Computed values

* cubic YMg(110)/rhombohedral PdCoO2(01-12) stack: r2SCAN+rVV10 work per unit area to separate the interface into two free surfaces 3.51 J/m², shortest nearest-neighbour distance across the interface 1.93 angstrom, contact potential Vc -1.27 eV